Computed values

r2SCAN0 run on zirconium(IV) oxide (Pca2_1) finished: calculated band-gap energy = 6.7 eV [expt.: ZrO2 (phase not stated): band gap 5.68 eV]
r2SCAN meta-GGA run on CoNiIn12 (I4/mmm) finished: calculated band-gap energy = 0.0 eV
HSE06 hybrid DFT run on fcc iridium, +3% biaxial strain in (110), no Poisson relaxation finished: calculated band-gap energy = 0.0 eV [expt.: unstrained Ir (fcc, Fm-3m): band gap 0 eV (a metal, no gap)]
PBEsol+SOC run on Sc2SbBi (R-3m) finished: calculated band-gap energy = 0.0 eV
evGW@r2SCAN run on coesite (silicon(IV) oxide) finished: calculated band-gap energy = 9.7 eV [expt.: SiO2 (phase not stated): band gap 9.0 eV (300 K)]
GW (G₀W₀@PBEsol) run on C14H6Br2O2 (P-1), at 6 GPa finished: calculated band-gap energy = 2.2 eV
optB88-vdW run on Sn4LiKI10 (I422) finished: calculated band-gap energy = 1.5 eV
GW (G₀W₀@r2SCAN) run on AuCs4H3 (Fmmm), Fmm2 ordering finished: calculated band-gap energy = 3.7 eV
r2SCAN0 run on B6NP4As (P3m1), at 10 gigapascals finished: calculated band-gap energy = 1.9 eV
DFT (PBEsol) run on AgNiCu2Co2 (Amm2) finished: calculated band-gap energy = 0.0 eV
r2SCAN+D3(BJ) run on C30H32N2O2 (P-1), at 2 gigapascals finished: calculated band-gap energy = 0.8 eV
HSE06 hybrid DFT run on Z phase (CrNbN) finished: calculated band-gap energy = 0.0 eV
HSE06+D3(BJ) run on Mo2PtSe4Te2 (P-6m2) finished: calculated band-gap energy = 0.0 eV
HSE06 hybrid DFT run on FePdSrAs2 (F222) finished: calculated band-gap energy = 0.0 eV
HSE06 hybrid DFT run on OsCs2Cl2Br4 (I4/mmm) finished: calculated band-gap energy = 1.3 eV
evGW@r2SCAN run on AlInSrS4 (P4/nbm) finished: calculated band-gap energy = 4.3 eV
r2SCAN meta-GGA run on K2CaCd2Te4 (C2/m), on the lattice of K2SrCd2Te4 finished: calculated band-gap energy = 1.7 eV
BEEF-vdW run on Zn2V3MnO8 (R-3m), +1.5% biaxial strain in the (0001) plane, other dimensions held finished: calculated band-gap energy = 0.0 eV
DFT-LDA run on SnS2O8 (C2/m), at 1 gigapascals finished: calculated band-gap energy = 2.8 eV
HSE06 hybrid DFT run on Sn2Au2Y (P4/nmm) finished: calculated band-gap energy = 0.0 eV
HSE06 hybrid DFT run on RhZnSi2 (P4/nmm), uniaxial [010] strain of +1.5% finished: calculated band-gap energy = 0.0 eV
vdW-DF3-opt2 run on MgHg2SeTe2 (P3m1) finished: calculated band-gap energy = 0.0 eV
PBE0 run on Ag6AsPS8 (Pm) finished: calculated band-gap energy = 2.5 eV
HSE06@PBE run on magnesium thioindate (P6_3mc), uniaxial [1-100] strain of +0.5% finished: calculated band-gap energy = 1.5 eV
HISS+SOC run on Hf3GeO8 (I-42m), lattice parameters set to Hf3SiO8 values finished: calculated band-gap energy = 7.4 eV
HSE06 hybrid DFT run on AuSr2LiO4 (P4/mmm) finished: calculated band-gap energy = 3.0 eV
PBE0 run on AlInN2 (Pca2_1) finished: calculated band-gap energy = 3.4 eV [expt.: Al0.5In0.5N (alloy, wurtzite, P63mc): optical gap 2.56 eV (film, sputtered on sapphire, degenerate n-type 10^20-10^21 cm-3, Burstein-Moss shifted)]
PBE0 run on H4CrO2Cl2 (C2/m), spins up-up-down finished: calculated band-gap energy = 4.6 eV
TPSS run on Pd3W (Pm-3n) finished: calculated band-gap energy = 0.0 eV
OFR2 run on L10 IrTi, uniaxial [001] strain of -2.4% finished: calculated band-gap energy = 0.0 eV [expt.: unstrained IrTi (phase not stated): band gap 0 eV (a metal, no gap)]
HSEsol run on Sc2YLa3O9 (P3m1), lattice parameters set to La3YLu2O9 values finished: calculated band-gap energy = 4.9 eV
DFT (PBEsol) run on TiNaSe4 (P2_1/c), +3% biaxial strain in (010), no Poisson relaxation finished: calculated band-gap energy = 1.0 eV